Formula & Space group & Method & Result \\
\hline
trigonal Hf$_2$Nb$_2$Mn$_6$GaAl & P3m1 & r2SCAN & bulk modulus K 97 GPa \\
Al2Te3 & C2/m & r²SCAN+rVV10 & average volume per atom 33.0 A^3/atom \\